DFT results

With GGA-PBEsol, we obtain for substitutional S (Au site) at the 1/2⟨110⟩ dislocation of 60° character in Au in Fm-3m (dislocation with b = 1/2⟨110⟩ lying along ⟨110⟩ in the (111) slip plane, defect–image distance 8.7 Å along the line) a dNN(S) in the bulk of 2.54 angstrom and a Lowdin charge of S, bulk of -0.54 e.